[DFT-r2SCAN] CaAg2Au2 in No. 139: interband imaginary permittivity ε″ at 3 eV = 4.8, interband imaginary permittivity ε″ at 5 eV = 4.9
[DFT-r2SCAN] Be2TeSe in No. 115: mean Bader charge on beryllium atoms = 1.60 e, mean Bader charge on tellurium atoms = -1.55 e, mean Bader charge on selenium atoms = -1.64 e